Computed values

crystal	space group	case	method	remark	result
monoclinic HfO2	P21/c	Ru on Hf's site, charge +2, spin 1, about C1 symmetry, nucleus: Ru with 7 O at 1.85 to 2.13 Å, part of the defect and with the most spin	r2SCAN on HSE06 geometries	not checked against measurements	e²Qq/h for ¹⁰¹Ru 103 MHz
gas-phase DEA reaction GeF3I + e⁻ → GeF2I + F⁻	-	-	B2GP-PLYP-D3(BJ)//ωB97X-D3(BJ)	not checked against measurements	reaction threshold energy from thermochemistry at 0 K 1.74 eV
a-InGaZnO4 model prepared by cooling at 3 K/ps	-	O atom (bonded to 1 In, 2 Ga and 1 Zn at 1.84 to 2.22 Å), defect-free, quenched sample 4	DFT (r2SCAN)	such values missed their lab check; a learned potential made the glass	NQCC C_Q for ¹⁷O 1.93 MHz; asymmetry η_Q of the quadrupole coupling tensor 0.52
gas-phase ion-pair formation e⁻ + Mg(OEt)2 → Mg(OEt)⁻ + OEt⁺ (rearranged) + e⁻	-	-	ωB97M-V//ωB97X-D3(BJ)	not checked against measurements	reaction threshold energy from thermochemistry at 0 K 9.02 eV
the gas-phase dissociation AlCl(NHMe) → Al(NHMe) + Cl	-	-	CCSD(T)//ωB97X-D3(BJ)	not checked against measurements	0 K bond dissociation energy 3.31 eV
β-Si3N4	P63/m	Cd on Si's site, net spin 1 μB at charge -1 and 0 μB at charge -2	DFT (r2SCAN)	from an extrapolated curve; such barriers missed their lab check, and real ones can be far lower	classical barrier for hole capture at charge state -2 (configuration-coordinate diagram) 0.17 eV; non-radiative hole-capture barrier by Marcus theory, starting from charge state -2 0.05 eV
amorphous SiO2 with 4.1 OH per 100 Å² of surface	-	reaction O-H* + HfCp2Me2 → O-Hf(C5H5)2Me* + CH4 (HfCp2Me2 = bis(cyclopentadienyl)dimethylhafnium) at a full inhibitor layer of trimethoxy(propyl)silane (bound by Si(nPr)(OMe)3 + H* → SiC5H13O2* + CH4O; 2.8 per nm²), 1.45 nm² cell, gas at 10 Pa	transition-state theory on ωB97M-V//r2SCAN+rVV10	not checked against measurements; from a constrained structure, not a true saddle; one patch of a glass that a learned potential made; the final products' energy is unknown; the slab has a lower form; with estimated vibrations	log10 of the net rate per site in s⁻¹ at 150 °C, ignoring competing reactions -44.3; log10 of the net rate per site in s⁻¹ at 250 °C, ignoring competing reactions -36.2; log10 of the net rate per site in s⁻¹ at 350 °C, ignoring competing reactions -30.7
NiSi2	-	B step (close-packed, with a triangular microfacet) on the (111) surface, fluorite structure, unreconstructed, terrace ending in a whole Si-Ni-Si layer, one layer high, from the vicinal (110) surface with terraces 4.4 Å wide, third lowest-energy edge termination in PBEsol at midway chemical potentials, whose least coordinated atom is Si with 3 neighbours, with 1 more Si atom per period than the crystal and its terraces would have	DFT (PBEsol)	-	step relaxation energy per period (unrelaxed minus relaxed) 256 meV; total coordination deficit per step period relative to the terraces (r_cut = 2.80 Å) 5.33; unit cell length along the step edge 3.81 Å; step height 3.11 Å
bare silicon (001) surface with a 2×1 reconstruction	-	band of the symmetric C-H stretch of CH3 bonded to Si (one mode per cell) at the reacting site after the step SiH3CH3(g) → SiH2CH3* + H* (at neighbouring atoms of two dimers in one row (bare Si and bare Ge)), 2.4 nm² cell	rev-vdW-DF2	not checked against measurements; the product may have lower forms	integrated IR absorption intensity per cell, polarised along the surface normal 0.0 km/mol
second intermediate in the aqueous cleavage of the Ge-O bond of GeF3-OSiH3 (a cluster model of SiGe's oxide) by HF	-	3 further explicit waters, etchant at 1 mol/L, associative path; at this point: adduct	ωB97M-V/SMD//B3LYP-D4	-	WBI(Ge–O_leaving) 0.54; IAO-derived charge of the germanium center 1.85 e; charge of the departing O atom in the intrinsic atomic orbital basis -0.94 e
Si-N bond breaking by HF2⁻(aq) in SiCN modeled as a Si(NH2)3-NHSi(CH3)3 cluster	-	3 further explicit waters, etchant at 1 mol/L, associative path	ωB97M-V/C-PCM//B3LYP-D4	this method missed its lab check; in ωB97M-V/SMD it lies below a neighboring minimum, so is no barrier from that side	relative Gibbs energy of TS2 (hydrogen transfer, 25 °C, separated reactants as zero) 35.1 kJ/mol
dissociation of MoO2ClBr into MoOClBr and O in the gas phase	-	-	CCSD(T)//ωB97X-D3(BJ)	not checked against measurements; some of this molecule's thresholds have a large triples correction	0 K bond dissociation energy 6.16 eV
perovskite SrHfO3 with 2 N for O and 1 O vacancy in 8 formula units	-	lowest arrangement found, stress-free, space group P1, pseudocubic axes a ≤ b ≤ c, single domain at 0 K and fixed strain	r2SCAN+rVV10 with PBEsol's Born charges and ε∞	this method missed its lab check	static relative permittivity ε_r (lowest principal value) 23.4; second-largest principal static dielectric constant 26.2; largest principal static dielectric constant 30.7
wurtzite ZnO with uncompensated vacancies on 6.25% of the O sites	-	stress-free, Zn48O45 cell, single domain	DFT (PBEsol)	not checked against measurements	stiffness matrix element C11 190 GPa; stiffness matrix element C12 108 GPa; stiffness matrix element C13 92 GPa; stiffness matrix element C33 196 GPa; stiffness matrix element C44 37 GPa
a single Ir adatom on Cu(110) under 3% of biaxial compression	-	-	transition-state theory on PBEsol with r2SCAN+rVV10's prefactor	not checked against measurements; the adatom is metastable, as it's lower once it enters or rearranges the surface; the adatom is partly embedded, or the surface buckles under it; the prefactor is assumed, and may be tenfold off	per-path rate constant for hopping in the lowest-barrier direction at 25 °C 3.7e+07 s⁻¹; per-path rate constant for hopping in the lowest-barrier direction at 100 °C 4e+08 s⁻¹; per-path rate constant for hopping in the lowest-barrier direction at 250 °C 5.9e+09 s⁻¹; per-path rate constant for hopping in the lowest-barrier direction at 400 °C 2.7e+10 s⁻¹
single gas-phase pair of neutral K and Sr atoms	-	lowest electronic state found, relative to the separate atoms	scalar-relativistic r2SCAN	not checked against measurements	interatomic potential energy U(r) at r = 0.25 Å 7882.1 eV; interatomic potential energy U(r) at r = 0.3 Å 5167.3 eV; interatomic potential energy U(r) at r = 0.35 Å 3597.2 eV; interatomic potential energy U(r) at r = 0.4 Å 2562.6 eV; interatomic potential energy U(r) at r = 0.45 Å 1816.7 eV; interatomic potential energy U(r) at r = 0.5 Å 1325.2 eV
4H-silicon carbide	-	N_i, net spin 1 μB at charge +2 and 0 μB at charge +1	DFT (r2SCAN)	one charge would lose its carrier to a band; such barriers missed their lab check, and real ones can be far lower	classical barrier for hole capture at charge state +1 (configuration-coordinate diagram) 0.20 eV; non-radiative hole-capture barrier by Marcus theory, starting from charge state +1 0.20 eV
Sn_Se defect in a free-standing 2H-WSe2 monolayer	-	-	r2SCAN+rVV10	such values missed their lab check	(+/0) level relative to the valence band maximum 0.02 eV; (+/0) level's depth below the conduction band minimum 1.68 eV; (+1/0) charge transition level relative to the vacuum level -5.32 eV; (0/−) level relative to the valence band maximum 1.09 eV; (0/−) level's depth below the conduction band minimum 0.62 eV; (0/-1) charge transition level relative to the vacuum level -4.26 eV
aqueous-phase reaction of H2O with Si(OH)3-SiH2OH (Si cluster model) that breaks the Si-Si bond	-	3 further explicit waters, in pure water, associative path	ωB97M-V/SMD//B3LYP-D4	this method missed its lab check	electronic energy of the third intermediate relative to the separated reactants (with the bond broken and a new group on the center) 3.2 kJ/mol; electronic energy of the fourth transition state relative to the separated reactants (3 H transfers) 24.2 kJ/mol; electronic energy ΔE of the product complex referenced to the free reactants -170.8 kJ/mol
W (110), bare	-	bis(tert-butylimido)bis(dimethylamido)molybdenum adsorbed on a full inhibitor layer of acetylacetone (enol) (bound by Hacac → C5H7O2* + ½ H2; 2.7 per nm²), 1.48 nm² cell, gas at 10 Pa	transition-state theory on rev-vdW-DF2//r2SCAN+rVV10	not checked against measurements; with estimated vibrations	lg θ_eq for molecular adsorption at 250 °C, with no reactions considered -9.7
Fe2P-type Pt2Ge	-	r2SCAN structure	hybrid DFT (HSE06)	-	average Fermi velocity 9.07 ×10⁵ m/s
reaction between H2O and As(OH)2(OAs(OH)2) in water yielding two equivalents of As(OH)3	-	undissociated molecules at 1 mol/L in pure water, no explicit solvent	ωB97M-V/C-PCM//B3LYP-D4	checked against only a few measurements	Gibbs free energy of reaction at 25 °C -9.1 kJ/mol
rock-salt AlN co-doped with 12.5 at.% Zn and 12.5 at.% Ti (cation basis)	-	stress-free, one quasi-random Al36Zn6Ti6N48 cell	r2SCAN+rVV10	not checked against measurements	lattice constant a 4.102 Å
gas-phase dissociative ionization e⁻ + GaF3(NCMe) → GaF2(NCMe)⁺ + F + 2 e⁻	-	NCMe: acetonitrile	r2SCAN-D4//ωB97X-D3(BJ)	not checked against measurements	reaction threshold energy from thermochemistry at 0 K 12.36 eV